Computed values

formula, case, functional, remark, result
aqueous-phase H2O2/HCl oxidation of the Si–Si bond in a SiH2(SiH3)-SiH3 cluster representing silicon, "3 extra waters included explicitly, relative to the preassociated etchant at 1 M, single-step oxidation path", DLPNO-CCSD(T)/CBS//B3LYP-D4 plus ωB97M-V/SMD solvation, this method missed its lab check, "Gibbs free energy of the reactant complex relative to the separated reactants at 25 °C 30.4 kJ mol⁻¹; Gibbs energy of the transition state relative to the separated reactants (2 Si-O bonds form, Si-Si breaks, O-O breaks and H transfer, 25 °C) 136.1 kJ/mol; G_rel of the product complex (25 °C, reference: infinitely separated reactants) -477.7 kJ mol⁻¹"
aqueous cleavage of the Si-B bond of Si(OH)3-BH3⁻ (a cluster model of boron-doped silicon) by HF, "with 3 extra water molecules treated explicitly, 1 mol L⁻¹ etchant, direct pathway involving no adduct", LC-ωPBE-D3(BJ)/SMD//B3LYP-D4, this method missed its lab check, "Gibbs free energy of the reactant complex relative to the separated reactants at 25 °C 15.1 kJ mol⁻¹; ΔG‡ of the first step (H transfer) measured from the separated reactants at 25 °C 75.2 kJ mol⁻¹; ΔG (separated reactants → intermediate, bond uncleaved, T = 25 °C) 12.9 kJ mol⁻¹; Gibbs energy of the second transition state relative to the separated reactants (Si-F forms and Si-B breaks, 25 °C) 47.9 kJ/mol; G_rel of the product complex (25 °C, reference: infinitely separated reactants) -95.9 kJ mol⁻¹"
Si-Cl cleavage by HF2⁻(aq) in SiCl(OH)2-Cl, "3 additional explicit water molecules, 1 M etchant, associative mechanism", ωB97M-V/SMD//B3LYP-D4, this method missed its lab check, "Gibbs free energy of the reactant complex relative to the separated reactants at 25 °C 1.6 kJ mol⁻¹; first transition-state free energy referenced to the reactants at infinite separation (silicon–fluorine bond formation, 25 °C) 31.5 kJ mol⁻¹; G_rel of the intermediate (adduct, 25 °C, separated reactants as reference) -20.3 kJ mol⁻¹; Gibbs free energy of TS2 (Si–Cl bond cleavage) relative to the separated reactants at 25 °C -15.3 kJ mol⁻¹; G_rel of the product complex (25 °C, reference: infinitely separated reactants) -72.6 kJ mol⁻¹"
"breaking of the In-N bond in a cluster model of InN, In(OH)2(H2O)-NH2, on reaction with HCl in the aqueous phase", "pathway with the new ligand coordinating to the metal first, 3 additional explicit waters, preformed etchant complex at 1 mol/L", ωB97M-V/SMD//B3LYP-D4, this method missed its lab check; includes the metal's uptake of water; the metal may hold too few waters, "Gibbs free energy of the reactant complex relative to the separated reactants at 25 °C -51.3 kJ mol⁻¹; first transition-state free energy referenced to the reactants at infinite separation (indium–chlorine bond formation, 25 °C) -42.4 kJ mol⁻¹; ΔG(INT) relative to isolated reactants (bond unbroken, new metal-bound group other than H₂O, T = 25 °C) -73.4 kJ mol⁻¹; Gibbs free energy of TS2 (In–N bond cleavage) relative to the separated reactants at 25 °C -25.6 kJ mol⁻¹; G_rel of the product complex (25 °C, reference: infinitely separated reactants) -53.1 kJ mol⁻¹"
reaction in water in which HO2⁻ oxidizes the Si-H bond of SiH(GeH3)F-H (a molecular model of SiGe), "explicit solvation by 3 extra waters, 1 molar etchant, oxidation in more than one elementary step", ωB97M-V/SMD//B3LYP-D4, this method missed its lab check, "Gibbs free energy of the reactant complex relative to the separated reactants at 25 °C 21.6 kJ mol⁻¹; G_rel of the intermediate (adduct, 25 °C, separated reactants as reference) -36.9 kJ mol⁻¹; G_rel of the product complex (25 °C, reference: infinitely separated reactants) -459.5 kJ mol⁻¹"
"aqueous reaction Si(NH2)3-N(SiH3)2 + HF + H3O⁺ (Si–N cleavage, silicon nitride cluster model)", "microsolvated by 3 additional H2O, c(preassociated etchant) = 1 mol/L, associative path", r²SCAN-D4/SMD//B3LYP-D4, this method missed its lab check, "Gibbs free energy of the reactant complex relative to the separated reactants at 25 °C -26.6 kJ mol⁻¹; first transition-state free energy referenced to the reactants at infinite separation (silicon–oxygen bond formation, 25 °C) -19.3 kJ mol⁻¹; relative free energy ΔG of the adduct IM1 at 25 °C (separated reactants taken as zero) -41.7 kJ mol⁻¹; relative free energy at 25 °C of the adduct formed as the second intermediate, with the sum of the isolated reactants set to zero -91.4 kJ mol⁻¹; Int3 adduct free energy vs. free reactants (25 °C) -89.2 kJ mol⁻¹; Gibbs free energy of TS4 (Si–F bond formation) relative to the separated reactants at 25 °C -58.5 kJ mol⁻¹"
aqueous HO2⁻ etch step that breaks the Si-O bond of the SiO2 model cluster SiF3-OSiH3 but not the etchant's O-O bond, "3 additional explicit water molecules, 1 M etchant, associative mechanism", ωB97M-V/SMD//B3LYP-D4, this method missed its lab check, "Gibbs free energy of the reactant complex relative to the separated reactants at 25 °C 20.5 kJ mol⁻¹; relative free energy ΔG of the adduct IM1 at 25 °C (separated reactants taken as zero) -58.2 kJ mol⁻¹; ΔG_TS2 relative to the free reactants (Si-O bond forming, T = 25 °C) -39.6 kJ mol⁻¹; relative free energy at 25 °C of the adduct formed as the second intermediate, with the sum of the isolated reactants set to zero -47.0 kJ mol⁻¹; G_rel of the 3rd TS (3 H transfers, T = 25 °C, separated reactants as reference) -17.9 kJ mol⁻¹; Int3 adduct free energy vs. free reactants (25 °C) -50.4 kJ mol⁻¹"
HF2⁻-mediated Si–Ge bond scission in the SiGe model cluster SiF3-GeH3 in water, "3 additional explicit water molecules, 1 M etchant, associative mechanism", ωB97M-V/SMD//B3LYP-D4, this method missed its lab check, "Gibbs free energy of the reactant complex relative to the separated reactants at 25 °C 18.2 kJ mol⁻¹; first transition-state free energy referenced to the reactants at infinite separation (silicon–fluorine bond formation, 25 °C) 20.1 kJ mol⁻¹; relative free energy ΔG of the adduct IM1 at 25 °C (separated reactants taken as zero) -13.4 kJ mol⁻¹; Gibbs free energy ΔG at 25 °C of the second transition state, in which the Si–F bond forms and hydrogen is transferred, referenced to infinitely separated reactants 2.7 kJ mol⁻¹; relative free energy at 25 °C of the adduct formed as the second intermediate, with the sum of the isolated reactants set to zero -13.3 kJ mol⁻¹; TS3 free energy vs. free reactants (Si-Ge bond rupture, 25 °C) 23.9 kJ mol⁻¹"